tetragonal PtRhCo8 (space group P4/m, #83), superlattice, 1/1 stacking by DFT (PBEsol) => theoretical VBM–CBM gap 0.0 eV
monoclinic Rb2AlGaS4 (space group Pm, #6), superlattice, 2/2 stacking by HSEsol => theoretical VBM–CBM gap 4.0 eV
monoclinic Sr4BiSbBr2 (space group P21/m, #11), superlattice, 2/2 stacking by DFT (PBEsol) => theoretical VBM–CBM gap 0.7 eV
tetragonal NdPt2Si2 (space group I4/mmm, #139) by r2SCAN meta-GGA (remark: doubtful: the cell isn't fully relaxed) => theoretical VBM–CBM gap 0.0 eV
beta-W-type Nb3In by HSE06 hybrid DFT => theoretical VBM–CBM gap 0.0 eV; vs experiment: band gap = 0 eV (a metal, no gap)
cubic CsKNbVN4 (space group F-43m, #216), superlattice, 1/1 stacking by rMGGAC => theoretical VBM–CBM gap 1.7 eV
monoclinic Nb2Te2S (space group C2/m, #12) by DFT (PBEsol) => theoretical VBM–CBM gap 0.0 eV
orthorhombic YSn (space group Cmcm, #63) by HSE06 hybrid DFT => theoretical VBM–CBM gap 0.0 eV
Cu2As2SeS (space group Pmc21), 1 + 1 superlattice by MGGAC (remark: doubtful: so small a gap may close between the k-points) => theoretical VBM–CBM gap 0.1 eV
orthorhombic HfZrNi2Si2Ge2 (space group Pmm2, #25), superlattice, 1/1 stacking by HSE06 hybrid DFT => theoretical VBM–CBM gap 0.0 eV
Mg2Ga2S5, atomically thin sheet, bilayer, 0° twist, S atop S by rVV10 => theoretical VBM–CBM gap 1.1 eV
monoclinic Au2MnRhS4 (space group P2, #3), superlattice, 1/1 stacking by r2SCAN meta-GGA => theoretical VBM–CBM gap 0.0 eV
tetragonal CsAgCdSe2 (space group I-4m2, #119) by HSE06 hybrid DFT => theoretical VBM–CBM gap 1.7 eV
HfVS4 (space group P-3m1) by rMS-RPBEl => theoretical VBM–CBM gap 0.0 eV
cubic YLa3O (space group Pm-3m, #221) by TASK => theoretical VBM–CBM gap 0.0 eV
tetragonal Hf4Ni (space group I4/mmm, #139) by OFR2 => theoretical VBM–CBM gap 0.0 eV